CuAg3Br4 (P-43m) by r²SCAN+D3(BJ) (remark: doubtful: it includes the strain energy of another functional's geometry) => energy relative to the composition-weighted average of CuBr and AgBr in their F4̄3m forms 2.440 meV/atom